Formula	Symmetry	Case	Method	Result
LiMgPtSb	F-43m	(110) slab, film 9.1 angstroms in thickness	r2SCAN+rVV10	WF 2.58 eV
Zr3SnN	Cmcm	(100) slab, film 3.4 angstroms in thickness	r²SCAN	mean nearest-neighbour distance 2.269 Å; separation of the film's two opposite outermost atomic planes 2.240 Å; shortest interatomic distance 2.022 Å
Rh2In2Sn	P4/mbm	(100) surface, 7.1 Å film	MACE-MPA-0 (machine-learned potential)	specific surface energy 0.80 J m-2
strontium fluorotitanate	R-3m	(11-20) slab, film 7.2 angstroms in thickness	PET-MAD-S 1.6+D3(BJ) (machine-learned potential)	specific surface energy 0.27 J m-2